DFT results

PET-OMat-S (machine-learned potential) predicts that Ca2Pd6Si (R-3m, rhombohedral) (remark: doubtful) has a modulus of rigidity (Hill average) of 11.63 GPa, a VRH Young's modulus of 33.64 GPa, an elastic stiffness c11 of 157.4 GPa, an elastic stiffness c12 of 79.32 GPa, an elastic stiffness c44 of 3.51 GPa and a VRH Poisson's ratio of 0.447.
PET-OMat-S (machine-learned potential) gives La4BiSbAsTe (P-1) a modulus of rigidity (Hill average) of 28.58 GPa, a VRH Young's modulus of 72.84 GPa, a maximum phonon frequency at Γ (simulation cell) of 143.9 cm⁻¹, an energy relative to the composition-weighted average of La4BiAs2Te and La4BiSb2Te in their P-1 forms of -4.360 meV per atom, a VRH Poisson's ratio of 0.274 and a longitudinal sound speed in the polycrystalline material of 3.712 km/s.
PET-OMat-S (machine-learned potential) gives ScZr4In (Cmmm) a modulus of rigidity (Hill average) of 27.12 GPa, a VRH Young's modulus of 72.27 GPa, a VRH Poisson's ratio of 0.333, a longitudinal sound speed in the polycrystalline material of 4.132 km/s, a transverse acoustic velocity vT in polycrystalline form of 2.070 km/s and a θD^el of 243.3 K.
DFT-PBEsol predicts that kesterite CuAgZnSnS4 has a modulus of rigidity (Hill average) of 24.07 GPa, a VRH Young's modulus of 65.06 GPa, an energy relative to the composition-weighted average of Cu2ZnSnS4 and Ag2ZnSnS4 in their I-42m forms of 2.412 meV per atom, a VRH Poisson's ratio of 0.352, a longitudinal sound speed in the polycrystalline material of 4.666 km/s and a transverse acoustic velocity vT in polycrystalline form of 2.232 km/s.